First-principles data

crystal	space group	functional	ΔE_f [eV/atom]	expt.
tetragonal InS2Tl	I-42d	r2SCANh	-0.68	-
Mg2GaSi2N5	P21	DFT (r2SCAN)	-1.19	-
triclinic Cl4O3S2	P-1	r2SCAN+D4	-0.67	-
orthorhombic CoI5W	Ama2	r2SCAN+U+rVV10	-0.22	-
orthorhombic C4RhSc2U	Immm	DFT (r2SCAN)	-0.44	-
hexagonal BS3Tm	P63/m	hybrid DFT (HSE06)	-1.26	-
orthorhombic P3V2W15	Amm2	DFT (r2SCAN)	-0.19	-
hexagonal ordered ZrSb0.5P0.5	P63/mmc	DFT (r2SCAN)	-1.29	-
orthorhombic AlC2LiN4	Pnnm	DFT (r2SCAN)	-0.64	-
NiFeV2O8	P1	r2SCAN+U	-1.87	-
hexagonal PdScSn	P-62m	DFT (r2SCAN)	-0.88	-
CsGaS2-mC16	-	DFT (PBE)	-1.07	-
hexagonal Fe6GdSn6	P6/mmm	DFT (r2SCAN)	-0.07	-
tetragonal CuIr3Sn4	I-42m	DFT (r2SCAN)	0.45	-
rhombohedral LaTe2Tl	R3m	DFT (r2SCAN)	-1.33	-
tetragonal F12K5Mn3	P4/m	r2SCAN+U	-3.01	-
(POBr3)(P4O8)	P1	r2SCAN+D4	-1.60	-
orthorhombic HgMg2	Pnma	DFT (PBE)	-0.21	HgMg2 (phase not stated): formation enthalpy = -79.9 kJ/mol (298 K, Knudsen effusion mass spectrometry)
CeRu3Si2	Cccm	DFT (r2SCAN)	-0.71	-
cubic Ba2H6Ru	Fm-3m	DFT (PBE)	-0.55	-
CuSbTeSe	P3m1	HSE06+D3	-0.14	-
cubic BaBiKO6W	F-43m	DFT (r2SCAN)	-2.28	-
hexagonal AuBaSi	P63/mmc	DFT (r2SCAN)	-0.66	-
tetragonal B2FeHf2Ir5	P4/mbm	DFT (r2SCAN)	-0.76	-